formula, space group, case, theory, remark, formation energy [eV]
MoW2Si6, C2/m, "neutral Si vacancy defect (Vac_Si) (next to 5 Si and 5 W), 27 atoms per supercell, pure elements as reference", DFT-PBEsol, -, 3.1
NaAuF4 (sodium tetrafluoroaurate), I4/mcm, "neutral F vacancy defect (Vac_F), 24 atoms per supercell, pure elements as reference", SevenNet-l3i5 (machine-learned potential), -, 2.5
Ti3TaSi4, Pmmm, "neutral Si vacancy defect (Vac_Si) (site 2 of 2), 32 atoms per supercell, pure elements as reference", PET-OMat-S (machine-learned potential), -, 2.0
B2 ZrRu, Pm-3m, "neutral Ru vacancy, 32-atom cell, Zr-rich", optB86b-vdW, doubtful: it includes the strain energy of another functional's geometry, 0.8
Al3PAsSb, P3m1, "neutral As-on-P antisite, 24-atom cell, from the pure elements", PBE+D3(BJ), doubtful: it includes the strain energy of another functional's geometry, 0.2
SnSiC2, P3m1, "neutral C vacancy defect (Vac_C) (site 5 of 6), 36 atoms per supercell, pure elements as reference", PW91, doubtful: it includes the strain energy of another functional's geometry, 2.6
HgCdTe2, R3m, "neutral Hg antisite on the Te site (Hg_Te) (next to 1 Cd and 3 Hg), 28 atoms per supercell, pure elements as reference", MACE-MPA-0 (machine-learned potential), -, 1.6
ZnCdMgTe3, P3m1, "neutral Cd vacancy defect (Vac_Cd), 24 atoms per supercell, pure elements as reference", DFT (LDA), -, 2.3